Simulation summary

| compound | symmetry | system | theory | remark | result | lab value |
|---|---|---|---|---|---|---|
| double perovskite Sr2CrTaO6 | - | magnetic moments reversed on every other (001) plane | HLE17 | - | maximum local spin moment 2.891 μ_B | - |
| lanthanum iron carbide (LaFeC2) | Cc, no. 9 | - | hybrid DFT (HSE06) | - | maximum local spin moment 1.956 μ_B | - |
| cobalt indium titanium oxide (CoIn2TiO6) | R3, no. 146 | - | OFR2 | - | maximum local spin moment 2.565 μ_B | - |
| KOsF6 | R-3 | - | SOGGA | - | maximum local spin moment 2.159 μ_B; median energy of optical transitions 9.061 eV | - |
| KNaMnH6 | P4/nmm | - | DFT (r2SCAN) | - | maximum local spin moment 2.353 μ_B | - |
| SrRuTeO6 | P-31c, no. 163 | - | hybrid DFT (HSE06) | - | maximum local spin moment 1.582 μ_B | - |
| lithium chromium sulfide (LiCrS2) | P-3m1, no. 164 | - | WC | not the ground state | maximum local spin moment 2.690 μ_B; magnetocrystalline anisotropy K per atom (K > 0 for an easy axis) -0.004 meV/atom; Ku -0.045 MJ/m³; orbital magnetic moment of the most magnetic element -0.025 μ_B | ordered moment 2.26 μB (for Cr, powder neutron diffraction) |
| VSTe | R-3m, no. 166 | - | hybrid DFT (HSE06) | - | maximum local spin moment 1.672 μ_B | - |